compound, space group, case, functional, remark, result
hexagonal SnSTe, P6₃mc, -1% [11̄00] uniaxial strain, mBEEF, -, "near-Fermi-level density of states (DOS, window half-width ≈ 0.2 eV) 0.205 states/eV per atom"
TeSe3O8, Ama2, -, HSE06+D3(BJ), doubtful, hole effective mass (harmonic mean over directions) 1.279 mₑ